compound  space group  system  experimental value  functional  remark  result
As2 Ca1 Co2  I4/mmm  neutral As-site vacancy (VAs), supercell size: 25 atoms  -  r²SCAN  -  density of states N(E) averaged over approximately EF ± 0.4 eV 0.538 states/eV per atom; spin polarization near the Fermi level -12.12 %; net spin magnetisation per cell 11.1 μB; largest atomic spin magnetic moment 1.586 μB
Ca1 F6 In1(001)  Fm-3m  t_film = 8.6 Å  -  vdW-DF3-opt1  -  work function Φ 9.93 eV
Nb2 Ni1 S6  C2/m  sheet, 2 monolayers  -  DFT-LDA  -  density of states N(E) averaged over approximately EF ± 0.2 eV 0.194 states/eV per atom
Nb3 Ru5 Ti2(100)  C2/m  t_film = 19.4 Å  -  optB88-vdW  -  density of states N(E) averaged over approximately EF ± 0.2 eV 0.745 states/eV per atom
Ag2 La2 O5  C2/m  -  -  GGA-PBEsol  -  density of states N(E) averaged over approximately EF ± 0.2 eV 0.280 states/eV per atom; Voigt–Reuss–Hill shear modulus 40.69 GPa; Young's modulus (Voigt–Reuss–Hill average) 108.7 GPa; VRH Poisson's ratio 0.336; longitudinal wave speed cL in a polycrystal 4.810 km s⁻¹; S-wave velocity of the polycrystalline material 2.389 km s⁻¹
As1 Fr1 K2(110)  Fm-3m  t_film = 11.7 Å  -  HISS  -  IP 2.42 eV
CoNi2Ga6  P-3m1  -  -  MACE-MPA-0 (machine-learned potential)  without LO-TO splitting  top zone-centre optical mode 209 cm⁻¹
B2 LaAg(110)  -  t_film = 13.3 Å  bulk LaAg (Pm-3m): band gap = 0 eV (a metal, no gap)  HSE  -  calculated bandgap 0.00 eV
Cu3 In2 Pd4(100)  C2/m  t_film = 8.0 Å  -  r²SCAN+SOC  doubtful: it includes the strain energy of another functional's geometry  surface energy σ 1.43 J/m^2
S2 Sc6 Se3 Si1(010)  C2/m  t_film = 5.6 Å  -  r²SCAN  -  surface energy σ 1.03 J/m^2
Sc2GaSn3  I41/amd  (001) surface, 7.5 Å film  -  HISS  -  work function Φ 4.36 eV
Mo4 V5(110)  I4/mmm  t_film = 12.9 Å  -  optPBE-vdW  -  calculated bandgap 0.00 eV
Bi1 K2 Rb1  P-6m2  -  -  GGA-PBEsol  -  bulk modulus K 11 GPa
La2 P4 Rh3 Zn1  P-4m2  -  -  vdW-DF-cx  -  density of states N(E) averaged over approximately EF ± 0.4 eV 0.389 states/eV per atom
In1 La2 Zn1(110)  P4/mmm  t_film = 13.3 Å  -  r²SCAN+SOC  -  surface energy σ 0.86 J/m^2
Cu1 Hf1 K1 S3  Cmcm  neutral Cu on the Hf site (CuHf), supercell size: 36 atoms  -  GGA-PBEsol  doubtful  net spin magnetisation per cell 0.279 μB; largest atomic spin magnetic moment 0.089 μB
Al5 In1 P4 Sb2  P3m1  neutral In on the P site (InP) (site 4 of 4), supercell size: 48 atoms  -  r²SCAN  -  density of states N(E) averaged over approximately EF ± 0.4 eV 0.141 states/eV per atom
Ni1 Pt2 W1(100)  I4/mmm  t_film = 5.7 Å  -  GGA-PBEsol  -  density of states N(E) averaged over approximately EF ± 0.2 eV 1.133 states/eV per atom
ordered In0.25Ga0.75S  R3m  neutral native Ga interstitial (Ga_i), supercell size: 32 atoms  -  HSE06+D3(BJ)  -  calculated largest gap near EF 1.497 eV; calculated HOMO-LUMO energy gap ΔEHL 0.000 eV
As1 Mn7 P3  P-6m2  -  -  PET-OMat-S (machine-learned potential)  -  elastic modulus C44 85.22 GPa; highest zone-center phonon frequency of the computed cell 442.5 cm⁻¹; energy of mixing ΔE_mix (reference states: Mn7P4 and Mn7As4, both in space group P-6m2) 48.31 meV/atom; VRH Poisson's ratio 0.277; longitudinal wave speed cL in a polycrystal 5.972 km s⁻¹; S-wave velocity of the polycrystalline material 3.319 km s⁻¹
Fe1 In2 Ti6  P-62m  W atom occupying a Ti lattice site (WTi) (13-fold site), sublattice concentration 1/18  -  WC  doubtful: it includes the strain energy of another functional's geometry  ΔE_sub 1.05 eV
rock-salt cadmium oxide  -  As atom occupying an O lattice site (AsO), 3.7% As-doped  -  r²SCAN  -  density of states N(E) averaged over approximately EF ± 0.4 eV 0.125 states/eV per atom
Ag5 Mg1 Sc4(110)  P4/mmm  t_film = 9.4 Å  -  HSEsol  -  calculated bandgap 0.00 eV
LaScPt2Zn  I-4m2  -  -  r²SCAN  -  lattice parameter a 4.091 angstrom; c-axis length 12.47 angstrom; crystal density 10.17 g/cm^3; mean nearest-neighbour (NN) spacing 2.790 angstrom; minimum atomic pair distance r_min 2.687 angstrom